Compound & Space group & Theory & Mean interband ε2 from 800 to 2500 nm \\
\hline
EuYbSn & P63/mmc & r²SCAN & 20 \\
Ba4Pd3In & Pmm2 & r²SCAN & 21 \\
Pt$_{2}$PTe$_{2}$ & P6$_{3}$/mmc & r2SCAN+rVV10 & 48 \\
Pt$_{8}$Ga$_{2}$Sb & C2/m & r²SCAN & 42 \\